crystal	space group	system	method	result
CuKO	I4/mmm, #139	-	r2SCAN meta-GGA	r2SCAN high-frequency relative permittivity 3.67
CdVF4	P21/c	double counting: following, kelvin: 600	PBEsol+DMFT at 600 K	magnetic-ion contribution to the states at the poorer edge of the DMFT gap (0 if there is no gap or a wide band sets it) 1 %
V7Ir9	I4/mmm	-	DFT (PBE)	formation energy -0.49 eV atom⁻¹
Li2GdAlS4	I-42m	-	r2SCAN meta-GGA	magnetic moment per atom 0.00 μB per atom